| formula | symmetry | functional | remark | result |
|---|---|---|---|---|
| AgIn₃As₂Te₂ | P4̄m2, No. 115 | PBEsol | - | volume 31 Å³ per atom |
| ditungsten nitride | P4₂/mnm, No. 136 | PBEsol | - | density of states within about 0.2 eV of the Fermi level 0.635 states/eV per atom |
| GdBi₂O₄Cl | P4/mmm, No. 123 | MACE-MPA-0 (machine-learned potential) | without LO-TO splitting | top optical phonon 511 cm⁻¹ |
| Sr₂TiPtO₆ | P4/mcc, No. 124 | r²SCAN | - | calculated band gap 0.0 eV |